PBEsol gives La2MoN2O2 in P-6m2 (at 5 GPa) a length of lattice vector a of 3.449 Å, a cell length c of 9.781 Å, a density of 7.148 g/cm3, an average nearest-neighbor distance of 2.189 Å, a shortest La–X distance (X in the first shell) of 2.343 Å and a first-shell La bond distance (max.) of 2.559 Å.